Calculated properties

formula  space group  system  method  remark  result  experimental value
Ga₂InTe₂Se  Cm  -  rev-vdW-DF2  -  harmonic average of the effective mass of holes over crystal directions 0.392 m_e  -
Co₃Fe₅B₄  Cm  neutral B vacancy defect (next to 2 B, 1 Co and 7 Fe), supercell size: 36 atoms  r²SCAN  -  mean outward NN displacement Δr around the defect -0.016 angstrom; largest host-atom relaxation distance 0.061 angstrom  -
Ti₂PbBaO₆  Pmm2  -  HSE  -  mean atomic volume 12.7 Å^3/atom  -
Mn5Si3-type Zr5Si3  P63/mcm  Cu substituting for Si, 1 in 12  GGA-PBEsol  -  mean density of states in a window of roughly ±0.4 eV centred on EF 0.599 states/eV per atom  -
Nb₂FeS₆  -  sheet  r²SCAN  -  lattice parameter a 3.307 angstrom; lattice parameter b 17.66 angstrom; vertical distance between the top and bottom atoms 3.606 angstrom  -
ZnCo₄Hf₅  P4/mmm  (110) slab, slab thickness = 8.9 Å  HSE  -  calculated bandgap 0.00 eV  -
Sn₄Cu₄Au₃Pd  I4mm  -  r²SCAN  doubtful  mean density of states in a window of roughly ±0.4 eV centred on EF 0.317 states/eV per atom  -
ordered In₀.₅Ga₀.₅S₀.₇₅Se₀.₂₅  -  sheet  GGA-PBEsol  doubtful  ionization potential 6.31 eV  -
Al₂Th₂C₃  Pnnm  (010) slab, slab thickness = 5.8 Å  HSE  -  calculated bandgap 0.50 eV  -
Al₄Cu₂Ag  R-3m  neutral Cu vacancy defect, 28-atom supercell, elemental reference states  SevenNet-0 (machine-learned potential)  -  formation energy E_f 0.62 eV  -
WC-type HfS  P-6m2  (11-20) slab, slab thickness = 11.7 Å  r2SCAN+SOC  -  mean density of states in a window of roughly ±0.2 eV centred on EF 0.545 states/eV per atom  -
Cu₃Ag₄  I4mm  (100) slab, slab thickness = 7.1 Å  r2SCAN+SOC  -  calculated bandgap 0.00 eV  -
SnPbS₂  Pmmn  (010) slab, slab thickness = 11.7 Å  r²SCAN  doubtful: it includes the strain energy of another functional's geometry  surface energy 0.04 J/m2  -
ZnPtSr  Pnma  (010) slab, slab thickness = 6.7 Å  AM05  -  mean density of states in a window of roughly ±0.2 eV centred on EF 0.344 states/eV per atom  -
ordered K₁.₅Na₀.₅CuAs  Pm  Pb-on-Na substitution, substitution level 1/4  HSE  doubtful  substitution energy 1.49 eV  -
RhCo3PtAg  Cm  In substituting for Ag, 1 in 6  GGA-PBEsol  -  substitution energy -0.76 eV  -
BiCdS₂Cl  C2/m  (100) slab, slab thickness = 12.7 Å  r²SCAN  -  surface energy 0.41 J/m2  -
Sn3S4Se2  R3  sheet, 1 layer  HSE06+D3  -  cleavage energy 0.21 J/m2  -
Ni5Ge  Cmmm  -  r²SCAN  -  magnetic moment 0.32 Bohr magnetons per atom  -
ScCs₂Cl₅  P4/mmm  I-on-Cl substitution (6-fold site), substitution level 1/20  DD-RSH-CAM  -  calculated widest band gap in the vicinity of the Fermi level 7.130 eV; calculated E_gap (HOMO-LUMO) 7.130 eV  -
MoW₂Ta₃  Pm  neutral Ta vacancy defect (next to 5 Ta and 3 W), 36-atom supercell, elemental reference states  MACE-MPA-0 (machine-learned potential)  -  formation energy E_f 3.44 eV  -
perovskite ScYO₃  -  -  DD-RSH-CAM  -  calculated widest band gap in the vicinity of the Fermi level 7.906 eV; calculated E_gap (HOMO-LUMO) 7.906 eV  ScYO3 (amorphous): band gap = 6.0 eV (film)
Ga₃In₄BSb₈  P3m1  -  r²SCAN  -  E_form -0.06 eV per atom  -
HgRbF₂Br  P2₁/m  (010) slab, slab thickness = 7.3 Å  r²SCAN  -  surface energy 0.18 J/m2  -
CaGe₃  -  (101) film, t ≈ 13 Å, outermost Ge atoms replaced with Si  HSE  -  work function 4.17 eV  -
alpha-Cu₂BaSe₂  -  (010) slab, slab thickness = 8.3 Å  HISS  -  ionization potential 4.57 eV  -
In₃Cu  P2₁/m  (110) slab, slab thickness = 10.6 Å  r2SCAN+D4  -  work function 4.01 eV  -
Fe₁₁Si  Cmmm  (010) slab, slab thickness = 5.9 Å  GGA-PBEsol  -  nearest-neighbor distance averaged over all atoms 2.397 angstrom; film thickness t from the outermost nuclear positions 3.993 angstrom; shortest interatomic distance d_min 2.375 angstrom  -
HfNi2Si2  I4/mmm  Cu substituting for Si, 1 in 10  r²SCAN  -  lattice parameter a 3.724 angstrom; lattice parameter c 9.633 angstrom; average bond length at the dopant site (5 nearest neighbors) 2.323 angstrom; ΔV_atom/V_atom 0.110 %  -
ZnPd₂Fe  -  (110) film, t ≈ 8 Å, outermost Zn atoms replaced with In  vdW-DF-cx  -  largest local spin magnetic moment μ_spin 3.176 μ_B  -
TaRh2Zn  I4/mmm  (100) surface, 4.1 Å film  GGA-PBEsol  -  work function 4.76 eV  -
AgAuPd₆  P4/mmm  neutral Pd vacancy defect (next to 4 Ag and 8 Pd), 32-atom supercell, elemental reference states  HSE  doubtful: it includes the strain energy of another functional's geometry  formation energy E_f 1.12 eV  -